Ca2 In1 La1 S1 Se3 in Pm, no. 6
functional: r2SCAN0
energy of mixing from Ca2LaInSe4 and Ca2LaInS4 in the P2/m structure: 2.212 meV/atom

Ca2 In1 La1 S2 Se2 in P2/m, no. 10
functional: MS1
energy of mixing from Ca2LaInSe4 and Ca2LaInS4 in the P2/m structure: 7.200 meV/atom